First-principles data

Calculations on a vacancy on the lanthanum sublattice in A-lanthanum oxide (charge -2, spin 1/2, about Cs symmetry, nucleus: La with 7 O at 2.33 to 2.78 Å, 2.78 Å from the atom with the most spin) with HSE (remark: this charge is never the stable one; the state is in doubt; the isotropic part lacks core polarization) yield a lanthanum-139 principal hyperfine constant closest to zero of -5.43 MHz, a principal ¹³⁹La hyperfine coupling of second-largest magnitude of -6.00 MHz and a principal ¹³⁹La hyperfine coupling of largest magnitude of 7.92 MHz. Calculations on a substitutional lanthanum impurity at the zirconium site in baddeleyite (zirconia) (charge +2, spin 3/2, about C1 symmetry, nucleus: La with 7 O at 2.35 to 2.42 Å, part of the defect, 4.33 Å from the atom with the most spin) with HSE (remark: a lower, rearranged state exists; the isotropic part lacks core polarization) yield a lanthanum-139 principal hyperfine constant closest to zero of 45.7 MHz, a principal ¹³⁹La hyperfine coupling of second-largest magnitude of 64.4 MHz and a principal ¹³⁹La hyperfine coupling of largest magnitude of 82.8 MHz.